Simulation summary

Calculations on Rh3Mn3MgP4 (P-6m2, hexagonal) with DFT (r2SCAN) yield a V_zz(Mg) of 0.01 ×10²¹ V/m², a V_zz(Mn) of -4.44 ×10²¹ V/m², an EFG asymmetry parameter η at the Mn site of 0.26, an absolute value of the nuclear quadrupole coupling constant of manganese of 35.4 MHz, a highest ν_NQR(Mn) of 10.5 MHz and a V_zz(Rh) of 1.32 ×10²¹ V/m².